{"formula": "Mg2Si5N8", "sg": "Cc, No. 9", "xc": "DFT-r2SCAN", "shear modulus μ [GPa]": 112, "modulus of elasticity [GPa]": 274}
{"formula": "Pb2In", "sg": "P-3m1, No. 164", "xc": "DFT-r2SCAN", "ρ [g/cm3]": 9.87, "cohesive energy per atom [eV atom⁻¹]": 2.67, "N(E_F) [per eV per atom]": 0.48}
{"formula": "tantalum monocarbide", "sg": "P63/mmc, No. 194", "xc": "DFT-r2SCAN", "shear modulus μ [GPa]": 223, "modulus of elasticity [GPa]": 547, "measured": "TaC (B1, Fm-3m): shear modulus = 220 GPa (300 K); TaC (Fm-3m): Young's modulus = 560 GPa"}
{"formula": "Au2Cu3K", "sg": "P6/mmm, No. 191", "xc": "DFT-r2SCAN", "E_form [eV atom⁻¹]": 0.0}
{"formula": "Ta7Cu6LuO22", "sg": "C2, No. 5", "case": "temperature: 300", "xc": "Boltzmann equation in the hybrid HSE06", "directionally averaged HSE06 κ_L at 300 K [W/(m·K)]": 1.65, "mean relative phonon linewidth at 300 K (HSE06) [%]": 4.4, "proportion of lattice thermal conductivity due to interband phonon tunnelling at 300 K (Boltzmann transport, HSE06) [%]": 42.64}
{"formula": "ScRu4Si3", "sg": "R-3m", "case": "spin-orbit: if heavy", "xc": "DFT-r2SCAN", "r2SCAN electron-phonon resistivity at 300 K in the lowest-resistivity direction, including any SOC correction [μΩ cm]": 10.08, "resistivity along the most resistive direction divided by that along the least resistive (r²SCAN, any spin-orbit correction included)": 1.10, "electrical resistivity due to phonon scattering at 77 K in the Ziman approximation, using r2SCAN with any correction for spin-orbit interaction [μΩ cm]": 1.41, "phonon-limited TCR at 300 K (r2SCAN, including any SOC correction) [% per K]": 0.382, "Drude relaxation time at 300 K (r2SCAN, with any spin-orbit correction) [fs]": 26.8, "plasma energy ħω_p calculated with r2SCAN, including any SOC shift [eV]": 4.19}
{"formula": "Cs2PtSe12", "sg": "P213", "xc": "r2SCAN+rVV10", "magnetic moment per atom [Bohr magnetons per atom]": 0.0}
{"formula": "V2PbBaO7", "sg": "Pc, No. 7", "xc": "r2SCAN+rVV10", "bulk modulus B [GPa]": 47}
{"formula": "Ti2KSbO6", "sg": "R3, No. 146", "xc": "a learned potential, on a structure that the potential relaxed and DFT didn't", "equilibrium volume V_0 from ML force field relaxation only (no DFT relaxation) [Å3/atom]": 14.82, "E_f (MLIP energy and geometry, not DFT-relaxed) [eV atom⁻¹]": -2.634, "MLIP energy above competing phases (MLIP-relaxed structure, no DFT relaxation) [meV/atom]": 55}
{"formula": "NaTaO3", "sg": "R3c", "xc": "DFT-r2SCAN", "magnetic moment per atom [Bohr magnetons per atom]": 0.0}
{"formula": "rock-salt lead(II) telluride", "sg": "Fm-3m, No. 225", "case": "start: r²SCAN", "xc": "G₀W₀@r2SCAN", "minimum direct band gap E_g (G0W0 on r2SCAN) [eV]": 1.28, "smallest vertical gap minus band gap by single-shot GW on r2SCAN orbitals [eV]": 0.00, "measured": "smallest direct gap = 0.32 eV (rocksalt, 300 K, direct)"}
{"formula": "ZnBeSc", "sg": "P-6m2, No. 187", "case": "(0001) slab", "xc": "DFT-r2SCAN", "γ_surf [J m⁻²]": 1.6}
{"formula": "YCaB3O7", "sg": "Cmm2, No. 35", "case": "temperature: 300", "xc": "Boltzmann equation in r2SCAN", "average lattice thermal conductivity at 300 K from the Boltzmann transport equation with r2SCAN [W/(m·K)]": 11.95, "lattice thermal conductivity along the least conductive direction at 300 K (r2SCAN) [W/(m·K)]": 10.7, "κ_L,max/κ_L,min at 300 K (r2SCAN, BTE)": 1.20, "mean phonon Γ/ω at 300 K (r2SCAN BTE) [%]": 1.11, "relative coherence contribution to the lattice thermal conductivity at 300 K (BTE, r2SCAN) [%]": 5.19}
{"formula": "MoWV4Sn2Sr2O22", "sg": "P1, No. 1", "xc": "DFT-r2SCAN", "calculated minimum vertical gap between the valence and conduction bands [eV]": 3.17}
{"formula": "InCu2Er2", "sg": "P4/mbm, No. 127", "xc": "isotropic Eliashberg theory in r2SCAN", "isotropic Migdal–Eliashberg critical temperature [K]": 1.3}
{"formula": "MoTaN2", "sg": "P-6m2, No. 187", "xc": "DFT-r2SCAN", "mean atomic volume [Å3/atom]": 10}
{"formula": "LiBeSb", "sg": "F-43m", "xc": "DFT-r2SCAN", "electronic part of the relative permittivity at the r²SCAN level": 11.49}
{"formula": "VGaNa4O4", "sg": "R-3m, No. 166", "xc": "DFT-r2SCAN", "magnetic moment per atom [Bohr magnetons per atom]": 0.0}
{"formula": "Ra2FeWO6", "sg": "I4/mmm", "xc": "r2SCAN+U", "magnetic moment per atom [Bohr magnetons per atom]": 0.0}
{"formula": "Be2LiBS4", "sg": "I-4, No. 82", "xc": "DFT-r2SCAN", "shear modulus μ [GPa]": 56, "modulus of elasticity [GPa]": 138}
{"formula": "SiC3", "sg": "F-43m, No. 216", "xc": "DFT-r2SCAN", "bulk modulus B [GPa]": 145}
{"formula": "Mo2NbTa3C2N4", "sg": "Amm2, No. 38", "xc": "DFT-r2SCAN", "ρ [g/cm3]": 11.78, "energy above the lowest-energy combination of other phases [meV/atom]": 30, "cohesive energy per atom [eV atom⁻¹]": 7.26, "N(E_F) [per eV per atom]": 0.13}
{"formula": "HgNa4P2", "sg": "R-3m, No. 166", "xc": "HSE06+D3", "magnetic moment per atom [Bohr magnetons per atom]": 0.0}
{"formula": "Fe2BiLaO6", "sg": "R3, No. 146", "xc": "r2SCAN+U", "max. atomic moment [μ_B]": 3.93, "magnetization [T]": 0.00, "energy of the lowest non-ferromagnetic order relative to the ferromagnetic state [meV per magnetic atom]": -234}